Calculated properties

compound	case	theory	remark	Ti 2p3/2 XPS peak position on a Fermi-referenced binding-energy scale calibrated with one measured line [eV]
bare C54-TiSi2(001)	surface Ti atom (bonded to 8 Si, and to S of the adsorbate; level with the adsorbate-free surface's top heavy atom) beside intact adsorbed MeSH, coverage 0.64 per nm²	PBEsol ΔSCF on r2SCAN+rVV10 geometries	its lab check passed, but had no case like this; the thin slab distorts; the surface is metastable, as it has a lower form; its calibration, in a metal, may not carry over	453.83
bare TiN(100)	surface Ti atom (bonded to H and 5 N; 0.1 Å below the adsorbate-free surface's top heavy atom; one of 4 alike) beside reacted trisilylamine (rearranged), coverage 0.86 per nm²	r2SCAN ΔSCF on r2SCAN+rVV10 geometries	its lab check passed, but had no case like this; its calibration, in a metal, may not carry over; other products may be lower	454.71